Calculated properties

We ran DFT-r2SCAN on Sn2CuMgSr (I-4m2) and found that its average Sr Bader charge is 1.39 e, its average Mg Bader charge is 1.51 e, its average Cu Bader charge is -0.34 e and its average Sn Bader charge is -1.28 e.
When AsTe2 (C2/m) is calculated with r²SCAN+rVV10, the average As Bader charge is 0.14 e and the average Te Bader charge is -0.07 e.
We ran r²SCAN+rVV10 on Ba2H2O (Ibam) and found that its average Ba Bader charge is 1.46 e, its average O Bader charge is -1.43 e and its average H Bader charge is -0.74 e.
When Zr8Sc2O19 (P-4m2) is calculated with DFT-r2SCAN, the average Sc Bader charge is 2.09 e, the average Zr Bader charge is 2.71 e and the average O Bader charge is -1.36 e.
When Rb2LiCeI6 (Fm-3m) is calculated with r²SCAN+U, the average Rb Bader charge is 0.90 e, the average Li Bader charge is 0.91 e, the average Ce Bader charge is 1.84 e and the average I Bader charge is -0.76 e.
When C14H12O8S (P-1) is calculated with r²SCAN+rVV10, the average C Bader charge is 0.41 e, the average H Bader charge is 0.09 e, the average O Bader charge is -1.17 e and the average S Bader charge is 2.52 e.
We ran DFT-r2SCAN on BiFe2Sc6 (Immm) and found that its average Sc Bader charge is 1.10 e, its average Fe Bader charge is -2.27 e and its average Bi Bader charge is -2.06 e.
We ran DFT-r2SCAN on La3PdSn3 (C2/m) and found that its average La Bader charge is 1.38 e, its average Pd Bader charge is -1.05 e and its average Sn Bader charge is -1.03 e.
When SrRhAs (I41md) is calculated with DFT-r2SCAN, the average Sr Bader charge is 1.41 e, the average Rh Bader charge is -0.70 e and the average As Bader charge is -0.71 e.
When Mg3AsP (P2_1/m) is calculated with r²SCAN+rVV10, the average Mg Bader charge is 1.61 e, the average As Bader charge is -2.46 e and the average P Bader charge is -2.37 e.
We ran DFT-r2SCAN on ZnPd3Sb8 (R-3) and found that its average Pd Bader charge is -0.54 e, its average Zn Bader charge is 0.16 e and its average Sb Bader charge is 0.18 e.
When Ga2IrTi (Cmcm) is calculated with DFT-r2SCAN, the average Ti Bader charge is 1.48 e, the average Ir Bader charge is -1.72 e and the average Ga Bader charge is 0.12 e.
We ran DFT-r2SCAN on Al4CoY2Ge2 (I4/mmm) and found that its average Y Bader charge is 1.54 e, its average Co Bader charge is -4.48 e, its average Al Bader charge is 1.44 e and its average Ge Bader charge is -2.19 e.
We ran DFT-r2SCAN on BiRhO3 (R3c) and found that its average Bi Bader charge is 1.96 e, its average Rh Bader charge is 1.32 e and its average O Bader charge is -1.09 e.
When AuF3 (auric fluoride) (P6_122) is calculated with r²SCAN+rVV10, the average Au Bader charge is 1.59 e and the average F Bader charge is -0.53 e.
When Fe12Ti2P7 (P-6) is calculated with DFT-r2SCAN, the average Ti Bader charge is 1.54 e, the average Fe Bader charge is 0.27 e and the average P Bader charge is -0.90 e.
When C4H10Cl4MoO2 (Cc) is calculated with r²SCAN+rVV10, the average Mo Bader charge is 2.01 e, the average H Bader charge is 0.08 e, the average C Bader charge is 0.40 e, the average O Bader charge is -1.11 e and the average Cl Bader charge is -0.55 e.
When C18H10ClN3O3 (P-1) is calculated with r²SCAN+rVV10, the average C Bader charge is 0.34 e, the average H Bader charge is 0.13 e, the average O Bader charge is -1.12 e, the average N Bader charge is -1.26 e and the average Cl Bader charge is -0.25 e.
We ran DFT-r2SCAN on K4Pa3NpN8 (R-3m) and found that its average K Bader charge is 0.77 e, its average Pa Bader charge is 2.51 e, its average Np Bader charge is 2.24 e and its average N Bader charge is -1.61 e.
When ZrPbLi2F8 (I-4) is calculated with DFT-r2SCAN, the average Li Bader charge is 0.92 e, the average Pb Bader charge is 1.64 e, the average Zr Bader charge is 2.90 e and the average F Bader charge is -0.80 e.
We ran r²SCAN+rVV10 on TlGeON (Pca21) and found that its average Tl Bader charge is 0.70 e, its average Ge Bader charge is 2.21 e, its average O Bader charge is -1.27 e and its average N Bader charge is -1.64 e.
We ran r²SCAN+rVV10 on C8H4Cl2N2S2 (P-1) and found that its average C Bader charge is 0.23 e, its average H Bader charge is 0.08 e, its average N Bader charge is -1.35 e, its average S Bader charge is 0.48 e and its average Cl Bader charge is -0.20 e.
When Ag2IrLa8 (C2/m) is calculated with DFT-r2SCAN, the average La Bader charge is 0.75 e, the average Ir Bader charge is -2.48 e and the average Ag Bader charge is -1.75 e.
When AuAg14As (Amm2) is calculated with DFT-r2SCAN, the average Ag Bader charge is 0.04 e, the average Au Bader charge is -0.34 e and the average As Bader charge is -0.18 e.
We ran DFT-r2SCAN on AuCa2As2 (C2/m) and found that its average Ca Bader charge is 1.44 e, its average Au Bader charge is -0.77 e and its average As Bader charge is -1.05 e.
We ran DFT-r2SCAN on Ga4CuNi3Ca2 (P-4m2) and found that its average Ca Bader charge is 1.41 e, its average Ni Bader charge is -0.66 e, its average Cu Bader charge is -0.40 e and its average Ga Bader charge is -0.11 e.
When RbSmC2O6 (C2/c) is calculated with DFT-r2SCAN, the average Rb Bader charge is 0.89 e, the average Sm Bader charge is 2.34 e, the average C Bader charge is 2.36 e and the average O Bader charge is -1.33 e.
When Ca3Pd8In (R3m) is calculated with DFT-r2SCAN, the average Ca Bader charge is 1.38 e, the average Pd Bader charge is -0.57 e and the average In Bader charge is 0.42 e.
We ran DFT-r2SCAN on ScZn3K2F12 (R-3m) and found that its average K Bader charge is 0.95 e, its average Zn Bader charge is 1.63 e, its average Sc Bader charge is 2.24 e and its average F Bader charge is -0.75 e.
When Na3AgCl4 (I4/mmm) is calculated with DFT-r2SCAN, the average Na Bader charge is 0.88 e, the average Ag Bader charge is 0.60 e and the average Cl Bader charge is -0.81 e.
When Zn2Rh4MnHf (P4/mmm) is calculated with DFT-r2SCAN, the average Hf Bader charge is 1.74 e, the average Mn Bader charge is 0.86 e, the average Rh Bader charge is -0.81 e and the average Zn Bader charge is 0.33 e.
We ran DFT-r2SCAN on SrSnAs2O8 (C2/m) and found that its average Sr Bader charge is 1.72 e, its average Sn Bader charge is 2.68 e, its average As Bader charge is 2.85 e and its average O Bader charge is -1.26 e.